With HSE06, we obtain for CsMg4B3N6 (C2/m) a computed minimum direct band gap of 2.33 eV.